Simulation summary

Formula; Symmetry; Theory; E_f [eV/atom]
CsRb2Au3Bi2; R-3m; r2SCAN; -0.5
Y2ScFe6Os3B6; R-3m; r2SCAN; -0.3
Y2O2(O2); C2/m; r2SCANh; -3.2
Mo4Co3Si5; Amm2; r2SCAN; -0.4
Au2IrWSe6; P21; r2SCAN+rVV10; -0.2
CaZn2O3; Cc; r2SCAN; -2.1
NiPd6Hg5; P4/mmm; r2SCAN; -0.2
Sc10Ti13N27; C2/m; r2SCAN; -1.8